First-principles data

HSE gives ordered In0.75Ga0.25P0.25As0.75 (space group No. 156) a theoretical Eg^dir of 0.580 eV. B3PW91 predicts that SnPtS4 (space group P-3m1) has a theoretical Eg^dir of 2.435 eV.